Ge(001) 2×1 surface without co-adsorbates, reaction AsHC(CH3)3* → AsH* + H* + CH2C(CH3)2(g) (β-hydride elimination; the group's β H atom goes to a surface Ge atom that is two bonds from its site) at the two atoms of one dimer (Ge-AsHC(CH3)3 and Ge-H), cell cross-section 2.56 nm² parallel to the surface by RPBE//r2SCAN+rVV10 (remark: not checked against measurements) -> overall reaction energy, products separated 0.52 eV, ΔEr to the adsorbed product state, prior to desorption 0.62 eV, desorption energy of the gaseous product -0.11 eV
CoSi2 (cobalt disilicide) (space group Fm-3m, no. 225), vanadium substituting for Co, chemical potentials bounded by the elemental phases or spontaneous vacancy formation, competing compounds not considered by RPBE on r2SCAN geometries (remark: not checked against measurements) -> V impurity formation energy in the Co-rich limit, referenced to bulk V 2.12 eV, V impurity formation energy in the Si-rich limit, referenced to bulk V 0.88 eV